{"compound": "Sc5Al2N7", "space_group": "R-3m", "system": "-2% uniaxial strain along [0001]", "method": "PBE", "calculated band gap [eV]": 0.20}
{"compound": "orthorhombic Gd₅Ni₆Ga₁₁ intermetallic", "space_group": "Cmmm", "method": "PBE+U", "formation energy [eV per atom]": -0.58}
{"compound": "cubic lithium yttrium bromide (Li₃YBr₆)", "space_group": "Fm3̄m", "method": "r²SCAN", "electron effective mass [electron masses]": 0.47}
{"compound": "trigonal Te", "system": "-1.6% biaxial strain in the (0001) plane", "method": "PBE+D3(BJ)", "lattice constant a [Å]": 4.229, "lattice constant c [Å]": 6.028, "density [g/cm³]": 6.809, "mean distance to the nearest neighbour [Å]": 2.914, "shortest distance from Te to its first shell of neighbours [Å]": 2.914, "longest distance from Te to its first shell of neighbours [Å]": 2.914, "expt.": "unstrained Te (A8, hexagonal, P3121): a = 4.457, c = 5.927 Å (298 K); unstrained Te (hexagonal (trigonal symmetry), P3121): density = 6.24 g/cm³ (298 K)"}